Compound  Symmetry  Case  Method  Direction-averaged surface stress (tensile positive) [N/m]
NTi2Zn MAX phase  -  (10-11) slab, outermost layer half a layer of N, subsurface Zn  r²SCAN  -0.1
H-phase AlCTi2  -  (10-10) slab, outermost layer Ti2Al, subsurface 2 C  r²SCAN  2.7
orthorhombic PdSi2  Cmce  (110) slab, outermost layer Si, subsurface Pd  r²SCAN  2.9
monoclinic O3Y2  C2/m  (20-1) slab, outermost layer O, subsurface O and 2 Y  r²SCAN  2.8